DFT results

Compound & Theory & Remark & Interfacial energy of the antiphase boundary [J m⁻²] \\
\hline
(3 1 0) APB with antiphase vector 1/2[1 -1 1] in OsAl (CsCl prototype) & r2SCAN & not checked against measurements & 0.329 \\